Calculations on Ba2ZrPdO6 (space group Fm-3m) with HISS yield a computed largest energy gap near the Fermi level of 3.897 eV and a computed gap between the highest occupied and lowest unoccupied levels of 3.897 eV.
With r2SCAN meta-GGA, we obtain for a (110)-oriented thortveitite-type Ca$_2$As$_2$O$_7$ surface (11.1 Å slab) (remark: doubtful: the cells may differ in a second way, such as a distortion that only some of them made, so their differences needn't come from the stated change) an ionization energy of 6.86 eV.